Computed values

According to r2SCAN, O at the Σ7(321)[$\bar{1}$11] symmetric tilt GB in fcc Cu (number of solute atoms per unit GB area = 1.05 nm⁻²) (remark: this method missed its lab check) has a segregation energy at the most stable site, relative to the most stable site in bulk Cu (negative = bound) of -0.91 eV.